copper cadmium platinum oxide (CuCdPtO4) in P2/m was studied in r²SCAN+rVV10, where its ΔE_f equals -0.7 eV/atom.
Within r2SCAN, Pb2GeTa4O13 in P2_1 is found to have a ΔE_f of -2.6 eV/atom.
Within r2SCAN, nickel zinc nitride (Ni3ZnN) in P6_3/mmc is found to have a ΔE_f of -0.1 eV/atom.
kesterite-type CZGS was studied in r2SCAN, where its atomic volume equals 19 Å³/atom.
Experiment gives GaAs0.5Sb0.5 (alloy, F-43m) a band gap of 0.81 eV. Ga2SbAs in Pmn21 (start: HSE06) was studied in G0W0@HSE06 with spin-orbit coupling, where its calculated band gap equals 0.8 eV.
Within r²SCAN+rVV10, silver gallium hafnium sulfide (AgGaHfS4) in Imma is found to have an atomic volume of 21 Å³/atom.
Within isotropic Eliashberg theory in r²SCAN, SrTc2Ge2 in Imma is found to have a T_c (iso. Eliashberg, r2SCAN) of 0.9 K.
Within HSE06+D3, Y3AlS6 in Cmc21 is found to have a calculated band gap of 3.1 eV.